{"formula": "AgBSe2", "case": "Al on the B site in a sheet, 1 in 8", "xc": "r²SCAN", "substitution energy [eV]": -1.72}
{"formula": "tetragonal TaPd", "sg": "P4/nmm", "case": "Y on the Pd site, 1 in 16", "xc": "r2SCAN+SOC", "remark": "doubtful: it includes the strain energy of another functional's geometry", "substitution energy [eV]": 2.47}
{"formula": "Pt5AlSi", "sg": "P4/mmm", "case": "Ga substituting for Al, 1 in 4", "xc": "r²SCAN", "substitution energy [eV]": 1.14}
{"formula": "BeTe", "sg": "F-43m", "case": "Ge substituting for Te, 1 in 27", "xc": "LDA", "remark": "doubtful: it includes the strain energy of another functional's geometry", "substitution energy [eV]": 3.24}
{"formula": "monoclinic Y3GeTe2", "sg": "C2/m", "case": "P on the Te site (site 1 of 3), 1 in 12", "xc": "r²SCAN", "substitution energy [eV]": -0.60}
{"formula": "stannite Cu2ZnSiTe4", "case": "In on the Cu site, 1 in 8", "xc": "GGA-PBEsol", "remark": "doubtful", "substitution energy [eV]": 1.30}
{"formula": "HfTiSe4", "sg": "P2/m", "case": "V substituting for Ti, 1 in 4", "xc": "rVV10", "substitution energy [eV]": 1.62}
{"formula": "hexagonal Ti4SiC2S", "sg": "P-6m2", "case": "P on the C site, 1 in 8", "xc": "OFR2", "remark": "doubtful: it includes the strain energy of another functional's geometry", "substitution energy [eV]": 1.15}
{"formula": "beta-zirconium monosilicide", "sg": "Cmcm", "case": "Au on the Si site, 1 in 12", "xc": "r2SCAN+rVV10", "substitution energy [eV]": 0.91}
{"formula": "rhombohedral Hf3ZrCN2", "sg": "R3m", "case": "Cl on the N site (next to 6 Hf), 1 in 8", "xc": "MS-PBEl", "remark": "doubtful: it includes the strain energy of another functional's geometry", "substitution energy [eV]": 3.82}
{"formula": "Chevrel-phase Mo3S4", "case": "F on the S site (4-fold site), 1 in 16", "xc": "PET-MAD-S 1.6 (machine-learned potential)", "substitution energy [eV]": -1.06}
{"formula": "cubic ScZr3O", "sg": "Pm-3m", "case": "Ti on the Sc site, 1 in 8", "xc": "PET-MAD-S 1.6 (machine-learned potential)", "substitution energy [eV]": -0.01}
{"formula": "orthorhombic Zr3GeN", "sg": "Cmcm", "case": "O on the N site, 1 in 6", "xc": "GGA-PBEsol", "substitution energy [eV]": -1.54}
{"formula": "Pt12PdIn3", "sg": "P4/mmm", "case": "Mg substituting for In (site 1 of 2), 1 in 6", "xc": "GGA-PBEsol", "substitution energy [eV]": -0.80}
{"formula": "hexagonal LuMn6Sn6", "sg": "P6/mmm", "case": "Pb on the Sn site (site 2 of 3), 1 in 18", "xc": "r2SCAN+rVV10", "remark": "doubtful: it includes the strain energy of another functional's geometry", "substitution energy [eV]": 0.48}
{"formula": "orthorhombic BaMg2Ga6", "sg": "Immm", "case": "Sr on the Ba site, 1 in 4", "xc": "r2SCAN+D3(BJ)-ATM", "substitution energy [eV]": 0.11}
{"formula": "tetragonal Ga2S2Te", "sg": "I4_1md", "case": "Mn on the Ga site, 1 in 12", "xc": "GGA-PBEsol", "substitution energy [eV]": 1.39}
{"formula": "tetragonal MgCu2GeTe4", "sg": "I-42m", "case": "Pb on the Cu site, 1 in 10", "xc": "GGA-PBEsol", "remark": "doubtful", "substitution energy [eV]": 0.73}
{"formula": "monoclinic Mg2YIn3", "sg": "C2/m", "case": "Sn on the In site (next to 4 In, 4 Mg and 4 Y), 1 in 18", "xc": "HSE", "substitution energy [eV]": -0.19}
{"formula": "Heusler DyPd2Sn", "case": "Ga on the Sn site, 1 in 8", "xc": "r²SCAN", "remark": "doubtful: the cells may be in different spin or electronic states, so their differences needn't come from the stated change", "substitution energy [eV]": -1.41}
{"formula": "monoclinic Sc2MnS4", "sg": "C2/m", "case": "N on the S site (4-fold site), 1 in 16", "xc": "HSE", "remark": "doubtful: it includes the strain energy of another functional's geometry", "substitution energy [eV]": 2.82}
{"formula": "TaNbW2C3", "sg": "R3m", "case": "B substituting for C (site 3 of 3), 1 in 12", "xc": "r²SCAN", "substitution energy [eV]": -0.28}
{"formula": "Nb2GaC MAX phase", "sg": "P63/mmc", "case": "Sn substituting for Ga, 1 in 8", "xc": "r²SCAN", "substitution energy [eV]": 0.48}
{"formula": "hexagonal Pb7F12Br2", "sg": "P-6", "case": "Sn on the Pb site (4-fold site), 1 in 14", "xc": "HSE", "substitution energy [eV]": 0.32}